bare TiN(100), reaction [C2H6N]* + Ru(C6H6)(chd) → [C2H6N]Ru(C6H6)* + chd (Ru(C6H6)(chd) = (benzene)(1,3-cyclohexadiene)ruthenium) at a full inhibitor layer of bis(dimethylamino)dimethylsilane (bound by SiMe2(NMe2)2 → SiC4H12N* + C2H6N*; 1.1 per nm²), less one molecule per cell,, 1.78 nm² cell, gas at 10 Pa | transition-state theory on optB88-vdW//r2SCAN+rVV10 (remark: not checked against measurements; from a constrained structure, not a true saddle; its electronic state is in doubt; with estimated vibrations) | log10[k(250 °C)/s⁻¹] for the adsorbed precursor state reacting -23.0
O⁻ production by DEA to gas-phase MnO2F with MnOF as the neutral fragment | r2SCAN-D4//ωB97X-D3(BJ) (remark: not checked against measurements; a ground state's spin is unsure) | reaction threshold energy from thermochemistry at 0 K 3.24 eV
Mn substituting for Al at the Σ5 (210)[001] symmetric tilt grain boundary in L12 Al3Sc, 0.89 solute atoms per nm² | PBEsol (remark: not checked against measurements) | segregation energy from the same sort of site in bulk Al3Sc (negative if bound) at the most stable site -0.69 eV
AlH2(N(CH3)3) adsorbate on Mo(110) | rev-vdW-DF2 (remark: some starts fell apart, so it may be short-lived) | Bader net charge Q_ads 0.18 e | adsorption-induced work function shift Δφ for a surface area of 1.12 nm² per adsorbate -1.92 eV | top harmonic vibrational frequency of the adsorbed species 3043 cm⁻¹
IGZO [#10], interstitial Ga, Ga and Zn ordered in rows, charge +2, spin 1/2, about Cs symmetry, nucleus: Ga with 4 O at 1.86 to 1.93 Å and 1 In at 2.47 Å, part of the defect, 2.47 Å from the atom with the most spin | HSE06 (remark: this charge is never the stable one; the isotropic part lacks core polarization) | isotropic hf interaction constant a of ⁶⁹Ga 1018 MHz | Ga-69 dipolar hyperfine constant A_dip (A∥ = A_iso + 2A_dip) 41.7 MHz
YAl3N4 [Cm], W on Al's site, an ordered alloy, on the 2a site with 4 N neighbours at a mean 1.96 Å | HSE06 (remark: spin-orbit coupling matters here, and is left out; less sure for a partly filled d or f shell; the host's gap may be too narrow) | transition level ε(3+/2+) measured from the VBM 1.85 eV | transition level ε(3+/2+) measured down from the CBM 1.89 eV
the transition state of the gas-phase ligand exchange Rh(CH2CHCH2)(CO)2 + SiH2Cl2 → RhCl(CO)2 + SiH2ClCH2CHCH2, singlet path, step 2 of 2 | ωB97X-D3(BJ) | r(Si–C) for the bond made in the reaction 2.06 Å | bond order (Mayer) of the Si–C bond formed on going from reactants to products 0.75
clean (-111)-oriented monoclinic HfO2 surface, surface Hf atom (bonded to 6 O, and to P of the adsorbate; 1.1 Å below the adsorbate-free surface's top heavy atom) beside intact adsorbed PH3, surface coverage 0.76 nm⁻² | r2SCAN ΔSCF on r2SCAN+rVV10 geometries (remark: its lab check passed, but had no case like this; its calibration, in a metal, may not carry over; less sure for a transition metal in a compound) | Hf 4f7/2 core-electron binding energy (CEBE) from the adsorbate-free substrate's vacuum level on a scale anchored to one measured line 21.77 eV
wz-Al0.83Sc0.17N with a cation-site La concentration of 12.5%, cell and ions relaxed to zero stress, single Al34Sc8La6N48 SQS cell | r2SCAN | basal-plane static dielectric constant at fixed strain 11.36 | static dielectric tensor component ε33 at fixed strain 14.88
methyl-terminated OSG (SiCOH) with Me/Si ≈ 0.33 (Si30C10O55H30 cell), reaction Si-O + NH3 → Si-NH2 + H-O of one molecule with one Si-O bond, representative scissile bond of 1.61 Å, attacked Si center 4-fold coordinated by O, departing O 2-fold by Si with a bond angle of 132° | r2SCAN on r2SCAN+rVV10 geometries (remark: not checked against measurements; the glass is a bond-switching model) | pre-reaction complex (PRC) formation energy from the free gas molecule and the empty glass host -0.17 eV
Rh on Ru's site in amorphous Ru50Ti50, mean over sites | r2SCAN (remark: this method missed its lab check; a learned potential made the glass; sites were chosen for an easy hop of the host's atom) | relative activation energy for vacancy hopping vs Ru (barrier difference less binding) -0.25 eV
the reaction Cu(dmap)2* → Cu(dmap)* + dmap* on Al-terminated θ-CuAl2(001) precovered with 15.9 Al per nm², 1.83 nm² cell, dmap: 1-dimethylamino-2-propoxide | harmonic transition-state theory on r2SCAN+rVV10//rev-vdW-DF2 (remark: the same calculation in rev-vdW-DF2 missed its lab check on clean surfaces' barriers; an adsorbed state may be short-lived; the surface itself rearranges; may be too fast, as any rise to the separated fragments isn't counted) | log10 of the rate constant of the forward reaction in s⁻¹ at 200 °C 10.9 | log10 of the rate constant of the forward reaction in s⁻¹ at 300 °C 10.9 | log10 of the rate constant of the forward reaction in s⁻¹ at 400 °C 11.0
gaseous TaF4(NCMe), name: (acetonitrile)tetrafluorotantalum | ωB97M-V//ωB97X-D3(BJ) (remark: not checked against measurements) | AIE 6.09 eV
gas-phase oxidative addition Ir(hfac)(CO)2 + H2 → IrH2(hfac)(CO)2, hfac: hexafluoroacetylacetonate | PW6B95-D3(BJ)//ωB97X-D3(BJ) (remark: the same calculation in ωB97M-V missed its lab check on activation energies) | 298 K activation enthalpy for the singlet channel measured from the separated-reactant asymptote 98.0 kJ mol⁻¹
gas-phase dissociative electron attachment e⁻ + SnF4(NHMe2) → SnF4⁻ + HNMe2 | PBE0-D3(BJ)//ωB97X-D3(BJ) (remark: not checked against measurements) | reaction threshold energy from thermochemistry at 0 K -1.08 eV
the aqueous cleavage of the Si-Si bond of SiH2(OH)-SiH3 (a cluster model of silicon) by OH⁻, 3 further explicit waters, etchant at 1 mol/L, associative path | PBE0-D3(BJ)/SMD//B3LYP-D4 (remark: this method missed its lab check) | Gibbs free energy barrier at 25 °C (largest rise from the reactants or any preceding minimum) 53.0 kJ mol⁻¹ | base-10 logarithm of the per-bond Eyring rate in s⁻¹ at 25 °C and an etchant concentration of 1 mol L⁻¹ 3.5
amorphous Ga-Zn-O with Ga:Zn = 1:2, Zn atom (bonded to 4 O; 2.35 Å from the defect) at an O vacancy holding one H (charge -1; as H on metal; the missing O was bonded to 4 Zn; nearest metals Zn at 1.6 Å, Zn at 1.8 Å, Zn at 1.9 Å, Zn at 2.1 Å and Zn at 2.9 Å) | r2SCAN (remark: such values missed their lab check; a learned potential made the glass; it may ionize in a larger cell; metals trap two of the electrons, and in HSE06 such forms are almost never as stable as charge +1) | ⁶⁷Zn NQCC (C_Q) 29.5 MHz | asymmetry parameter η of the electric field gradient tensor 0.19
amorphous In-Ga-Zn oxide (In:Ga:Zn = 1:1:4), O atom (bonded to 1 Ga and 3 Zn; 3.27 Å from the defect) at an O vacancy (charge +2; the missing O was bonded to 1 In and 3 Zn; nearest metals Zn at 2.0 Å, Zn at 2.3 Å, In at 2.4 Å, Zn at 2.6 Å and Zn at 3.3 Å) | LAK on r2SCAN geometries (remark: such values missed their lab check; a learned potential made the glass; the sign means little, as η is near 1) | ¹⁷O C_Q -2.60 MHz
wurtzite GaN with Mg on 33.3% of the cation sites and Nb on 16.7% of the cation sites, stress-free, one quasi-random Ga24Mg16Nb8N48 cell | r2SCAN (remark: not checked against measurements) | electromechanical coupling coefficient k_t² 10.0 %
the gas-phase dissociative electron attachment e⁻ + SiH2(SMe2) → SiH2⁻ + Me2S | B2GP-PLYP-D3(BJ)//ωB97X-D3(BJ) (remark: not checked against measurements) | reaction threshold energy from thermochemistry at 0 K 0.12 eV
regular Al-O bond near the interface of Al2O3 on cation-terminated In0.5Ga0.5As(001), 1.3 Å into the amorphous Al2O3 from interface 1, the upper cation-terminated (001) face of In0.5Ga0.5As against Al2O3, total charge 0, reaction: among the atoms of Al-O + H2, a step that breaks Ga-O, O-Al, O-Al and H-H and forms Ga-H, In-O and O-H | r2SCAN+rVV10 (remark: one path at one site in one model; not checked against measurements) | relative energy of the final state (zero: separated neutral site and H2 gas molecule) 1.23 eV
Na_i in amorphous Ta2O5, q = +1, mean over supercells | RPA on r2SCAN's orbitals (remark: not checked against measurements; a learned potential made the glass; from 1 of 3 cells) | barrier change versus r2SCAN for 10 Å migration from the most stable site 0.02 eV
tetragonal (P42/nmc) phase of HfO2 doped with In on 6.25% of cation sites, with 1.56% of the O sites vacant for charge compensation, epitaxially strained to the (111) plane of the polar phase at +2% biaxial strain, in its own lowest-energy orientation, single Hf30In2O63 SQS | HSE06 on r2SCAN+rVV10 geometries (remark: not checked against measurements; the tetragonal cell is distorted, and is tetragonal only on average) | calculated band gap (counting any defect levels) 5.35 eV
electron attachment to an isolated Se(SiH3)Cl molecule with dissociation into neutral SeCl and the SiH3⁻ anion | B2GP-PLYP-D3(BJ)//ωB97X-D3(BJ) (remark: not checked against measurements) | reaction threshold energy from thermochemistry at 0 K 1.74 eV